We ran GGA-PBE on Ir4CaB4 [No. 86] and found that its shear modulus μ is 68 GPa and its E is 185 GPa.
When SnZnEu [No. 186] is calculated with r²SCAN+rVV10, the formation enthalpy is -0.65 eV per atom.
When FeVP [No. 62] is calculated with r2SCAN meta-GGA, the bulk modulus is 227 GPa.
We ran r2SCAN meta-GGA on PbBaF4 [No. 166] and found that its cell volume per atom is 18.5 Å^3/atom.
When V2BaO2Cl4 [No. 2] is calculated with a learned potential, which relaxed it where DFT didn't, the volume after relaxation with a machine-learning potential only is 22.64 Å^3/atom, the formation energy E_f from a purely MLIP-based relaxation is -2.328 eV per atom and the energy above hull after MLIP-only relaxation is 88 meV per atom.
When PtRhLaGeSi [No. 129] is calculated with r2SCAN meta-GGA, the volumetric mass density is 9.65 g cm⁻³, the formation energy with respect to competing phases is 95 meV per atom, the cohesive energy (E_coh) is 5.74 eV per atom and the density of states at the Fermi energy is 0.55 per eV per atom.
We ran r²SCAN+rVV10 on AuFeK2Br6 [No. 2] and found that its cell volume per atom is 28.9 Å^3/atom.
We ran r2SCAN meta-GGA on CrScC2 [No. 59] and found that its volumetric mass density is 4.87 g cm⁻³, its formation energy with respect to competing phases is 18 meV per atom, its cohesive energy (E_coh) is 6.05 eV per atom and its density of states at the Fermi energy is 0.18 per eV per atom.
When NaAg2PS4 [I-42m] is calculated with HSE06 hybrid DFT, the calculated band gap Eg is 1.60 eV.
We ran r2SCAN meta-GGA on GdLuO3 [Pnma] and found that its maximum local moment m_max is 6.86 μ_B, its Js is 0.00 T and its FM stabilisation energy against the most favourable competing order is -1 meV per magnetic atom.
We ran r²SCAN+rVV10 on Fe2TaSc [No. 225] and found that its volumetric mass density is 9.96 g cm⁻³, its formation energy with respect to competing phases is 122 meV per atom, its cohesive energy (E_coh) is 5.60 eV per atom and its density of states at the Fermi energy is 0.10 per eV per atom.
We ran r2SCAN meta-GGA on CuKS [No. 62] and found that its cell volume per atom is 29.4 Å^3/atom.
We ran HSE06 hybrid DFT on GaZn2PN4 [No. 82] and found that its calculated min. direct gap is 4.46 eV.
When Cu2CaGe2 [No. 139] is calculated with r2SCAN meta-GGA, the cell volume per atom is 17.2 Å^3/atom.
When Li5CrMn3P4 [Cm] is calculated with r2SCAN meta-GGA, the magnetic moment is 0.00 μB/atom.
We ran r2SCAN meta-GGA on Ca3BaSe4 [No. 221] and found that its cell volume per atom is 29.3 Å^3/atom.
When AuCa2H3 [No. 164] is calculated with r2SCAN meta-GGA, the volumetric mass density is 5.18 g cm⁻³, the formation energy with respect to competing phases is 130 meV per atom, the cohesive energy (E_coh) is 3.00 eV per atom and the density of states at the Fermi energy is 0.04 per eV per atom.
When Mg2CoH5 [C2/m] is calculated with r2SCAN meta-GGA, the magnetic moment is 0.00 μB/atom.
When Ti3B8 [No. 12] is calculated with GGA-PBE, the cell volume per atom is 8.2 Å^3/atom.
When FeNi2Cl7 [No. 2] is calculated with r²SCAN+rVV10, the volumetric mass density is 3.35 g cm⁻³, the formation energy with respect to competing phases is 29 meV per atom and the cohesive energy (E_coh) is 3.50 eV per atom.
When TcNiNa2O4 [No. 13] is calculated with r²SCAN+U, the cell volume per atom is 10.7 Å^3/atom.
We ran r²SCAN+rVV10 on TcBr3 [No. 59] and found that its maximum local moment m_max is 1.01 μ_B, its Js is 0.00 T and its FM stabilisation energy against the most favourable competing order is -33 meV per magnetic atom.
We ran r²SCAN+U on FeOsO4 [P2/c] and found that its magnetic moment is 0.33 μB/atom.
When TaCu2RbO5 [No. 123] is calculated with r²SCAN+rVV10, the formation enthalpy is -1.75 eV per atom.
When K2CoH5 [Fmm2] is calculated with r2SCAN meta-GGA, the volumetric mass density is 1.81 g cm⁻³ and the cohesive energy (E_coh) is 2.32 eV per atom.
We ran GGA-PBE on CrBaSeS [No. 11] and found that its cell volume per atom is 27.0 Å^3/atom.
We ran rev-vdW-DF2 on Bi2CaSe4 [No. 166] and found that its calculated band gap Eg is 0.63 eV.
We ran HSE06 hybrid DFT on Cu3K3P2 [No. 166] and found that its calculated band gap Eg is 2.07 eV.
When Cr2Sr7O11 [No. 139] is calculated with r²SCAN+U, the formation enthalpy is -2.85 eV per atom.
We ran r²SCAN+U on Cr2Fe4Ba2O11 [No. 155] and found that its cell volume per atom is 14.2 Å^3/atom.
We ran r2SCAN meta-GGA on InLi5 [No. 191] and found that its volumetric mass density is 2.20 g cm⁻³, its formation energy with respect to competing phases is 13 meV per atom, its cohesive energy (E_coh) is 1.92 eV per atom and its density of states at the Fermi energy is 0.37 per eV per atom.
When ReBaO3 [No. 12] is calculated with r2SCAN meta-GGA, the volumetric mass density is 7.19 g cm⁻³, the formation energy with respect to competing phases is -15 meV per atom and the cohesive energy (E_coh) is 5.98 eV per atom.